DFT results

We ran PBEsol ΔSCF on r²SCAN+rVV10 geometries on a surface N atom (bonded to H and Al, and to Si of the adsorbate; accepting 2 H bonds from N, donating an H bond to N; level with the adsorbate-free surface's top heavy atom) beside the adsorbed product of the step N-H* + SiH(NMe2)3 → N-SiH(NMe2)2* + HNMe2 on AlN(10-10) surface with every topmost Al capped by one NH2 and every topmost N by one H (coverage = 1.08/nm2) (remark: its lab check passed, but had no case like this; the product may have lower forms) and found that its BE(N 1s) relative to E_vac of the surface prior to adsorption (single-line experimental calibration) is 401.23 eV and its N 1s core-level shift with respect to the substrate line is 0.29 eV.